First-principles data

We ran r2SCAN meta-GGA on titanium cobalt zinc germanide (TiCo2ZnGe2) (P-3m1) and found that its density is 7.852 g/cm3, its mean NN distance is 2.434 angstrom, its unit cell dimension a is 3.940 angstrom, its c-axis lattice parameter is 5.921 angstrom and its ⟨d⟩ from the Ti site to its 14 NNs is 2.886 angstrom.
We ran r2SCAN meta-GGA on gold gallium sulfide (AuGaS2) (R-3m) and found that its density is 6.820 g/cm3, its mean NN distance is 2.329 angstrom, its unit cell dimension a is 3.603 angstrom, its c-axis lattice parameter is 21.49 angstrom and its ⟨d⟩ from the Ga site to its 6 NNs is 2.449 angstrom.
When Ta2Mo2CN3 (Pm) is calculated with r2SCAN meta-GGA, the density is 12.00 g/cm3, the mean NN distance is 2.181 angstrom, the unit cell dimension a is 5.685 angstrom, the unit-cell parameter b is 2.922 angstrom, the c-axis lattice parameter is 5.801 angstrom and the β (conventional cell) is 119.2 deg.
We ran r2SCAN meta-GGA on InGeI2Br (Cm) and found that its density is 4.699 g/cm3, its mean NN distance is 2.888 angstrom, its unit cell dimension a is 14.70 angstrom, its unit-cell parameter b is 4.337 angstrom, its c-axis lattice parameter is 11.93 angstrom and its β (conventional cell) is 104.3 deg.
When PbCd2Se2S (Cm) is calculated with r2SCAN meta-GGA, the density is 5.608 g/cm3, the mean NN distance is 2.635 angstrom, the unit cell dimension a is 14.71 angstrom, the unit-cell parameter b is 4.310 angstrom, the c-axis lattice parameter is 6.234 angstrom and the β (conventional cell) is 111.2 deg.
When sodium gold sulfide (NaAuS2) (Pmmm) is calculated with r2SCAN meta-GGA, the density is 5.181 g/cm3, the mean NN distance is 2.550 angstrom, the unit cell dimension a is 3.440 angstrom, the unit-cell parameter b is 4.062 angstrom, the c-axis lattice parameter is 6.516 angstrom and the ⟨d⟩ from the Na site to its 14 NNs is 3.377 angstrom.
We ran r2SCAN meta-GGA on intermetallic Mg9InSn2 (P4/mmm) and found that its density is 3.584 g/cm3, its mean NN distance is 3.140 angstrom, its unit cell dimension a is 4.442 angstrom, its c-axis lattice parameter is 13.41 angstrom and its ⟨d⟩ from the Sn site to its 12 NNs is 3.151 angstrom.
We ran r2SCAN meta-GGA on Ga2Cu2SO3 (Cm) and found that its density is 5.885 g/cm3, its mean NN distance is 1.954 angstrom, its unit cell dimension a is 11.70 angstrom, its unit-cell parameter b is 3.144 angstrom, its c-axis lattice parameter is 5.319 angstrom and its β (conventional cell) is 91.42 deg.